DFT results

1. Ag₆AsPS₆ (No. 146), [0001] axis strained uniaxially by -1.2%: DFT (PBEsol) volume 20.2 Å³/atom